At the DFT (r2SCAN) level, NaFeAlH<sub>6</sub> (sodium iron aluminum hydride) in P312 shows a hole effective mass in the ab plane of 7.0 m0 and a hole eff. mass (c direction) of 31 m0.